We ran rVV10 on GeBi3SbTe7 (P3m1, no. 156) and found that its heat of formation is -0.18 eV per atom.